Simulation summary

## orthorhombic NaSrMg2F7 (#74)
r²SCAN results
energy separation between the two highest valence bands: 0.00 eV

## orthorhombic Sc3Au2Zn9 (#71)
r²SCAN results
reflectivity (450 nm): 47 %
reflectivity (550 nm): 56 %
reflectivity (633 nm): 66 %
reflectivity (650 nm): 68 %

## orthorhombic Pd5Au6Zn (#71)
r²SCAN results
interband ε2 averaged over 800–2500 nm: 24

## tetragonal CsRbYb2Bi2 (#99)
r²SCAN+rVV10 results
dNN(Yb–Bi): 3.20 Å
dNN(Cs–Bi): 3.87 Å
dNN(Rb–Bi): 3.90 Å

## La(OH)2F (P21/m)
r²SCAN results
electric field gradient Vzz at La: 4.46 ×10²¹ V/m²
(Vxx − Vyy)/Vzz at the La site: 0.92
La quadrupolar coupling magnitude: 22.2 MHz
highest pure quadrupole resonance frequency of lanthanum: 4.32 MHz
electric field gradient Vzz at F: -1.86 ×10²¹ V/m²
(Vxx − Vyy)/Vzz at the F site: 0.46

## orthorhombic Sr4AlSi3 (#25)
r²SCAN results
elastic constant C11: 96.7 GPa
elastic constant C12: 22.8 GPa
elastic constant C13: 18.7 GPa
elastic constant C22: 81.7 GPa
elastic constant C23: 24.2 GPa
elastic constant C33: 71.8 GPa

## Ba3In2 (I4/mmm)
r²SCAN results
mean atomic volume: 44.9 Å³/atom

## rhombohedral Ba4NiRe2O12 (#166)
r²SCAN+U results
dNN(Re–O): 1.82 Å
dNN(Ni–O): 2.11 Å
dNN(Ba–O): 2.81 Å

## BaIn3Sn (Imm2)
r²SCAN results
σ_abs/V for a small spherical nanoparticle in water at λ = 400–700 nm: 12 μm²/μm³
σ_abs/V for a small spherical nanoparticle in water at λ = 700–1350 nm: 4.3 μm²/μm³

## monoclinic CsKNbSe2S (#12)
r²SCAN+rVV10 results
electric field gradient Vzz at Cs: 2.27 ×10²¹ V/m²
(Vxx − Vyy)/Vzz at the Cs site: 0.15
Cs quadrupolar coupling magnitude: 0.188 MHz
highest pure quadrupole resonance frequency of cesium: 0.040 MHz
electric field gradient Vzz at K: -0.63 ×10²¹ V/m²
(Vxx − Vyy)/Vzz at the K site: 0.33

## KMgNpCl6 (P-31c)
r²SCAN+rVV10 results
Np magnetic moment: 3.69 μB

## BaMnV2O8 (P-3)
r²SCAN+U results
average Bader charge of Ba: 1.69 e
average Bader charge of Mn: 2.10 e
average Bader charge of V: 2.28 e
average Bader charge of O: -1.04 e

## monoclinic Fe3GaB (#12)
r²SCAN results
per-atom electron population of the occupied B(2p) states: 2.8
centroid of the occupied B 2p PDOS (EF = 0): -5.03 eV

## Zr6CO (R32)
r²SCAN results
mean Bader basin volume V_Bader of Zr: 20.5 Å3
mean Bader basin volume V_Bader of C: 14.9 Å3
mean Bader basin volume V_Bader of O: 10.6 Å3

## La3ScAg4 (P4/mmm)
r²SCAN results
dNN(Sc–Ag): 2.98 Å
dNN(La–Ag): 3.27 Å

## monoclinic Bi2CoRhO6 (#14)
r²SCAN+U results
Co spin moment magnitude (with SOC): 2.55 μB
Rh spin moment magnitude (with SOC): 0.28 μB
total spin magnetic moment with spin-orbit coupling: 2.04 μB per formula unit